First-principles data

When As on Zn's site in ZnInGaO4 (space group R3m) (ordered model, charge +1, no free-carrier scattering, 1e20 defects/cm³, 300 K, relaxation-time approximation) is calculated with r2SCAN + T-matrix and Boltzmann transport (remark: this method missed its lab check on dopants that give free carriers; the defect's scattering is probably a little low; the real, disordered material conducts heat much less well), the frequency at which the cumulative κ<sub>L</sub> reaches 50% of its total is 1.3 THz and the phonon MFP at 50% thermal conductivity accumulation is 260 nm.

We ran PBEsol on anatase TiO2 with 1 In for Ti and 1 interstitial H in 8 formula units (lowest arrangement found, stress-free, space group Cm, the ideal anatase cell's axes a ≤ b) (remark: not checked against measurements; includes local shifts around the defects) and found that its average polar displacement of Ti along a is 0.020 Å, its mean Ti polar displacement along the b axis is 0.000 Å, its avg. Ti polar shift ∥ c is 0.013 Å and its ionic contribution to the polarization based on formal charges is 0.9 μC/cm².

When gaseous ScCl2(OMe)⁺ (doublet, cation of: dichloro(methoxo)scandium) is calculated with ωB97X-D3(BJ), the zero-point vibrational energy is 1.105 eV, the lowest vibrational frequency in the harmonic approximation is 42 cm⁻¹ and the harmonic wavenumber of the highest-frequency mode is 3126 cm⁻¹.

We ran HSE06 on As on Si's site next to a vacancy of Si in diamond cubic Si (space group Fd-3m) (charge 0, spin 1/2, about Cs symmetry, nucleus: Si with 3 Si at 2.36 to 2.49 Å, 3.66 Å from the atom with the most spin, mean of 2 alike) and found that its net unpaired spin inside the atomic Voronoi polyhedron is 0.025 electrons, its spin-up minus spin-down s occupation in the atom's PAW sphere is 0.003 electrons, its N<sub>p</sub>↑ − N<sub>p</sub>↓ in the atom's PAW sphere is 0.003 electrons and its atomic d spin population ρ<sub>d</sub> (PAW sphere) is 0.002 electrons.

We ran TASK on interstitial oxygen near the interface between amorphous Al<sub>2</sub>O<sub>3</sub> and the underlying amorphous InGaZn<sub>4</sub>O<sub>7</sub> (amorphous InGaZn<sub>4</sub>O<sub>7</sub> layer, 2.5 Å away from interface 2, bonded to 3 indium atom(s) when the charge is 0 and 3 when it is -2) (remark: one site in one model; a metastable level in HSE06; the defect moves or rebonds away from this site; the same calculation in HSE06 missed its lab check) and found that its defect level (0/-1) above E<sub>V</sub> of a-InGaZn<sub>4</sub>O<sub>7</sub> is 1.13 eV.

We ran transition-state theory on r2SCAN+rVV10 on (cyclopentadienyl)tris(dimethylamido)hafnium adsorbed on a full inhibitor layer of butyl(dimethylamino)dimethylsilane (bound by SiMe2(nBu)(NMe2) + H* → SiC6H15* + C2H7N; 2.1 per nm²), less one molecule per cell, on amorphous SiO<sub>2</sub> surface with an OH density of 4.1 nm⁻² (in-plane cell area 1.45 nm², pressure of the gas 10 Pa) (remark: not checked against measurements; one patch of a glass that a learned potential made; the slab has a lower form; with estimated vibrations) and found that its log10(equilibrium coverage) of the molecularly adsorbed species at 250 °C, as a fraction of sites and with reactions neglected is -6.0.

When the N<sub>C</sub>-H<sub>i</sub> associate in 4H-silicon carbide (space group P6<sub>3</sub>mc) (4H polytype, charge +1, spin 1/2, on the quasi-cubic site of C, about Cs symmetry, nucleus: Si with 4 C at 1.88 to 1.89 Å, 3.99 Å from the atom with the most spin) is calculated with DD-PBE0 on HSE06 geometries (remark: this charge is never the stable one; the isotropic part lacks core polarization), the ²⁹Si isotropic hyperfine coupling constant is -23.9 MHz and the anisotropic ²⁹Si hyperfine constant b (A∥ = a + 2b) is -2.65 MHz.

We ran HSE06 ΔSCF on r2SCAN+rVV10 geometries on a C atom (bonded to 2 H, O and C; one of 3 alike) of intact adsorbed (3-aminopropyl)triethoxysilane on hydroxylated monoclinic HfO2(-111), with 2.3 terminal OH and 2.3 bridging OH per nm² (coverage 0.76 per nm²) (remark: its lab check passed, but had no case like this; partly dissociated, with a bond stretched by over 18%; a bond of the surface opens) and found that its C 1s binding energy (referenced to the vacuum level of the adsorbate-free surface, calibrated to one measured line) is 291.33 eV.

We ran r2SCAN on a Ga atom (neighbours O at 1.78, 1.79 and 1.82 Å; H at 1.71 Å; nearest metal In at 3.14 Å; 1.71 Å from the defect) at an O vacancy holding one H (charge +1; as H on metal; the missing O was bonded to 3 In and 1 Ga; nearest metals In at 2.0 Å, Ga at 2.0 Å, In at 2.7 Å, In at 3.3 Å and Ga at 3.6 Å) in amorphous In-Ga-Zn oxide (In:Ga:Zn = 2:1:1) (remark: not checked against measurements; a learned potential made the glass; without the cell's charged background, about 0.2 eV higher per unit of positive charge; with the core hole its sign may differ) and found that its initial-state chemical shift of the Ga 1s binding energy from its mean in the defect-free film is 0.06 eV and its initial-state chemical shift of the Ga 1s XPS binding energy from the same atom's defect-free value is 0.28 eV.

When dissociation of adsorbed CNH<sub>2</sub> into CNH* and H* on Al-terminated Al<sub>3</sub>Ta(110) is calculated with optB88-vdW//rev-vdW-DF2 (remark: not checked against measurements), the ΔE<sub>r</sub> (each adsorbed species calculated separately) is 0.30 eV.

We ran HSE06 ΔSCF on r2SCAN geometries on a V<sub>Be</sub> center in wurtzite beryllium oxide (charge -2, atom: O with 3 Be at 1.54 to 1.55 Å, 1.8 Å from the defect) (remark: such values missed their lab check) and found that its O 1s XPS chemical shift relative to the defect-free host is -2.80 eV.

We ran PBEsol on polar orthorhombic (Pca21) Hf0.5Zr0.5O2 (clamped to the polar phase's (001) plane at 0% biaxial strain, in its own lowest orientation, one quasi-random Hf16Zr16O64 cell) (remark: not checked against measurements) and found that its short lattice constant of the pseudocubic cell is 5.034 Å, its middle pseudocubic lattice parameter is 5.056 Å and its longest pseudocubic lattice parameter is 5.242 Å.